First-principles data

| compound | method | remark | result |
|---|---|---|---|
| hexagonal InN(11-20) deposited on cubic GaAs(110) | r2SCAN+rVV10 | - | work of interfacial separation 1.09 J m⁻²; closest atomic contact across the interface 1.93 Å; dipole potential step across the interface -0.167 eV |
| bct In(101) deposited on cubic CsBr(110) | r2SCAN+rVV10 | this method failed a lab check: work of separation | work of interfacial separation 0.304 J m⁻² |
| hexagonal AlB2(10-12) deposited on tetragonal GeO2(110) | r2SCAN+rVV10 | this method failed a lab check: work of separation | work of interfacial separation 1.97 J m⁻² |
| cubic GaAs(110) deposited on rhombohedral RbLaO2(10-14) | r2SCAN+rVV10 | - | work of interfacial separation 0.576 J m⁻²; closest atomic contact across the interface 1.84 Å; dipole potential step across the interface 2.04 eV |
| rutile-type IrO2(100) deposited on cubic BaF2(111), coincidence cell 4 | r2SCAN+rVV10 | this method failed a lab check: work of separation | work of interfacial separation 0.922 J m⁻² |
| full-Heusler Co2FeAl(111) deposited on rhombohedral RbTmO2(0001) | r2SCAN+rVV10 | this method failed a lab check: work of separation | work of interfacial separation 0.385 J m⁻² |
| cubic HfRu(110) deposited on tetragonal ZnF2(110), coincidence cell 4 | r2SCAN+rVV10 | this method failed a lab check: work of separation | work of interfacial separation 1.61 J m⁻² |
| cubic YP(100) deposited on orthorhombic SrSnO3(010) | r2SCAN+rVV10 | this method failed a lab check: work of separation | work of interfacial separation 2.45 J m⁻² |
| cubic CaF2(111) deposited on orthorhombic La3TaO7(110) | r2SCAN+rVV10 | - | work of interfacial separation 0.907 J m⁻²; closest atomic contact across the interface 2.22 Å; dipole potential step across the interface 1.31 eV |
| bct In(101) deposited on B1 LiF(100) | r2SCAN+rVV10 | this method failed a lab check: work of separation | work of interfacial separation 0.278 J m⁻² |
| Fm-3m LiF(100) on Pnma PbBi2S4(001) | r2SCAN+rVV10 | - | work of interfacial separation 0.213 J m⁻²; closest atomic contact across the interface 2.69 Å; dipole potential step across the interface -0.434 eV |
| cubic NaBr(110) deposited on cubic SnF3(100), coincidence cell 2 | r2SCAN+rVV10 | - | work of interfacial separation 0.492 J m⁻²; closest atomic contact across the interface 2.35 Å; dipole potential step across the interface -1.21 eV |